Simulation summary

- bridgmanite (MgSiO3) (Pnma), at 300 K: r2SCAN wavenumber below which vibrational modes carry 50% of the heat current 131 cm^-1, wavenumber below which vibrational modes carry 90% of the heat current 399 cm^-1